Simulation summary

Formula; Symmetry; Case; experimental value; Method; Result
ordered Zr0.5Ti0.5N; P4/mmm; +2.4% biaxial strain in the (001) plane, other dimensions held; -; PW91; "mean density of states in a window of roughly ±0.2 eV centred on E_F 0.456 states/eV per atom; mean Fermi velocity ⟨v_F⟩ 6.806 10⁵ m/s"
VWCN; R3m; -1% uniaxial strain along [0001]; -; LAK; "mean density of states in a window of roughly ±0.2 eV centred on E_F 0.421 states/eV per atom; mean Fermi velocity ⟨v_F⟩ 4.654 10⁵ m/s"
MnNi3; Pm-3m; -; ordered moment = 3.18 μB (powder, for Mn, ordered, W = 0.905, neutron diffraction); PBE; "mean density of states in a window of roughly ±0.2 eV centred on E_F 1.106 states/eV per atom; mean Fermi velocity ⟨v_F⟩ 2.425 10⁵ m/s; electron spin polarization in an energy window around E_F 14.99 %; maximum site-projected spin moment 2.902 Bohr magnetons"
Mg4VN4; P-43m; +2.4% biaxial strain in the (001) plane; -; r²SCAN+rVV10; "mean density of states in a window of roughly ±0.2 eV centred on E_F 0.300 states/eV per atom; electron spin polarization in an energy window around E_F 100 %; maximum site-projected spin moment 1.133 Bohr magnetons"
Si3CSn2; P3m1; +4.5% biaxial strain in the (0001) plane, other dimensions held; -; rev-vdW-DF2; "mean density of states in a window of roughly ±0.2 eV centred on E_F 0.094 states/eV per atom; ΔE vs. the undeformed cell 42.88 meV atom⁻¹; average of the two in-plane principal stresses (tension taken as positive) 6.631 GPa"
theta-tantalum mononitride; -; +1.5% biaxial strain in the (0001) plane; -; LDA; "mean density of states in a window of roughly ±0.2 eV centred on E_F 0.044 states/eV per atom; ΔE vs. the undeformed cell 12.23 meV atom⁻¹; average of the two in-plane principal stresses (tension taken as positive) 12.23 GPa"
ordered Hf0.25Ti0.75N; Pm-3m; -; -; r2SCAN; mean density of states in a window of roughly ±0.2 eV centred on E_F 0.417 states/eV per atom
dhcp aluminium; -; +3% biaxial strain in the (0001) plane; -; r2SCAN; "mean density of states in a window of roughly ±0.2 eV centred on E_F 0.378 states/eV per atom; mean Fermi velocity ⟨v_F⟩ 13.57 10⁵ m/s; ΔE vs. the undeformed cell 13.43 meV atom⁻¹; average of the two in-plane principal stresses (tension taken as positive) 3.682 GPa"